{"compound": "Be at an Ti site in a-Ti47N33O20", "system": "arithmetic mean over sites", "method": "PBEsol on r2SCAN geometries", "remark": "not checked against measurements; a learned potential made the glass; only 2 sites gave a value; sites were chosen for an easy hop of the host's atom", "barrier to jump into a neighbouring Ti vacancy [eV]": 0.44}
{"compound": "Bi on Ti's site in amorphous Ti47N33O20", "system": "mean over sites", "method": "PBEsol on r2SCAN geometries", "remark": "not checked against measurements; a learned potential made the glass; other atoms move most in some hops; some hops don't start from their lowest state; only 2 sites gave a value; sites were chosen for an easy hop of the host's atom", "barrier to jump into a neighbouring Ti vacancy [eV]": 0.28}
{"compound": "Ta on Ti's site in amorphous Ti35Al15N50", "system": "mean over sites", "method": "r2SCAN", "remark": "not checked against measurements; a learned potential made the glass; other atoms move most in some hops; some hops don't start from their lowest state; sites were chosen for an easy hop of the host's atom", "barrier to jump into a neighbouring Ti vacancy [eV]": 0.63, "difference in vacancy-mediated diffusion activation energy from Ti self-diffusion, taken as barrier difference less vacancy binding energy [eV]": 0.04}
{"compound": "P at an Ti site in a-TiSi", "system": "arithmetic mean over sites", "method": "r2SCAN", "remark": "not checked against measurements; a learned potential made the glass; other atoms move most in some hops; some hops don't start from their lowest state; sites were chosen for an easy hop of the host's atom", "barrier to jump into a neighbouring Ti vacancy [eV]": 0.37}